Computed values

CCSD(T)-corrected RPA+rSE//r²SCAN+rVV10 run on AlCl₃ on α-quartz SiO₂(0001) with 9.7 geminal silanols per nm², associative (non-dissociative) adsorption at 0.70 nm⁻² (remark: not checked against measurements; counts from the monomer, though the vapour can be largely dimers) finished: adsorption energy (negative if bound) = -1.55 eV